amorphous In-Ga-Zn-O (In:Ga:Zn = 5:1:6), O atom (bonded to 1 In, 1 Ga and 2 Zn at 1.83 to 2.25 Å), defect-free quenched configuration #2
functional: r2SCAN with semicore states
remark: such values missed their lab check; a learned potential made the glass
quadrupole coupling C_Q of ¹⁷O: 4.52 MHz

amorphous In-Ga-Zn-O (In:Ga:Zn = 1:3:6), O atom (bonded to 2 Ga and 1 Zn; 2.86 Å from the defect) at an O vacancy holding two H (charge +2; as one H on metal and a hydroxyl; the missing O was bonded to 1 Ga and 3 Zn; nearest metals Ga at 1.7 Å, Zn at 2.0 Å, Zn at 2.1 Å, Zn at 2.4 Å and Ga at 3.3 Å)
functional: HSE06 on r2SCAN geometries
remark: such values missed their lab check; a learned potential made the glass; includes a lasting rearrangement of the glass
quadrupole coupling C_Q of ¹⁷O: 5.09 MHz